{"formula": "Ca2AgIn8", "sg": "P4/mmm", "xc": "rev-vdW-DF2", "mean density of states in a window of roughly ±0.4 eV centred on EF [states/eV per atom]": 0.444}
{"formula": "BaAu2InBi (100)", "sg": "I-4m2", "case": "7.0 Å film", "xc": "HISS+SOC", "remark": "doubtful: it includes the strain energy of another functional's geometry", "surface energy [J m⁻²]": 0.6}
{"formula": "CeNi2Al3", "sg": "P6/mmm", "case": "point defect Sr_Ce, 1 in 6", "xc": "MS1", "remark": "doubtful: it includes the strain energy of another functional's geometry", "substitution energy [eV]": 1.5}
{"formula": "CuHg2GaSe4", "sg": "I-42m", "case": "neutral point defect v_Cu, 32-atom cell, from the pure elements", "xc": "GGA-PBEsol", "E_f [eV]": 0.6}
{"formula": "Ac2FeN3", "sg": "Immm", "case": "point defect O_N (next to 2 Fe), 1 in 18", "xc": "r²SCAN", "remark": "doubtful", "total magnetic moment per cell [μ_B]": 0.005, "largest on-site spin moment [μ_B]": 2.512}
{"formula": "ordered Ga0.8Al0.2P", "sg": "R3m", "xc": "GGA-PBEsol", "elastic tensor component C13 [GPa]": 41.51, "elastic tensor component C33 [GPa]": 173.4, "elastic tensor component C44 [GPa]": 45.72, "isotropic Poisson ratio (VRH)": 0.249, "empirical-model Hv [GPa]": 7.800, "polycrystalline longitudinal sound velocity [km/s]": 6.378}
{"formula": "Ca2Au3Bi", "sg": "P6/mmm", "case": "point defect Mg_Ca (next to 8 Au, 4 Bi and 2 Ca), 12.5% Mg", "xc": "r²SCAN", "remark": "doubtful: a reported test of magnetic order or of stability may not show what is said of it", "average of the 14 shortest interatomic distances from the doping site [Å]": 3.297}
{"formula": "isoferroplatinum (FePt3)", "xc": "PBEsol+DMFT", "remark": "not the ground state", "largest lasting magnetic moment of any d shell in the paramagnetic regime [μ_B]": 2.894, "max. instantaneous d moment [μ_B]": 3.039}
{"formula": "TiWNiCu", "sg": "P4mm", "case": "point defect Zr_Ti, 12.5% Zr", "xc": "SOGGA", "remark": "doubtful: the average over energy may be far from the value at the Fermi level itself, and can even change the other way", "mean density of states in a window of roughly ±0.4 eV centred on EF [states/eV per atom]": 0.908}
{"formula": "AlZrTe", "sg": "P4/nmm", "xc": "r²SCAN", "average volume per atom [Å3/atom]": 23}
{"formula": "Y2IrSi", "sg": "C2", "case": "Au substituting for Ir, 1 in 7", "xc": "DFT-LDA", "mean density of states in a window of roughly ±0.4 eV centred on EF [states/eV per atom]": 0.760}
{"formula": "TiIr2In", "sg": "I4/mmm", "xc": "vdW-DF-cx", "mean density of states in a window of roughly ±0.4 eV centred on EF [states/eV per atom]": 0.319}
{"formula": "Pd3In (100)", "sg": "Pmmn", "case": "6.9 Å film", "xc": "mBEEF", "mean density of states in a window of roughly ±0.2 eV centred on EF [states/eV per atom]": 0.433}
{"formula": "ZrV3C4 (11-20)", "sg": "R-3m", "case": "6.0 Å film", "xc": "GGA-PBEsol", "work function φ [eV]": 4.0}
{"formula": "AgSn2", "sg": "I4/mmm", "case": "point defect Pb_Sn, 1 in 18", "xc": "AM05", "mean density of states in a window of roughly ±0.4 eV centred on EF [states/eV per atom]": 0.390}
{"formula": "UPb2TeO8", "sg": "P21/c", "case": "neutral point defect Te_Pb, 24-atom cell, from the pure elements", "xc": "GGA-PBEsol", "E_f [eV]": 2.4}